First-principles data

| Crystal | Case | Functional | dNN(Au–Se) at q = -2 [angstrom] | Magnitude of the Au displacement from its lattice site for defect charge -2 [angstrom] |
|---|---|---|---|---|
| monoclinic As2Se3 | Au atom occupying an As lattice site, on the 4e site with 3 Se neighbours at a mean 2.43 Å | DD-RSH-CAM | 2.45 | 1.30 |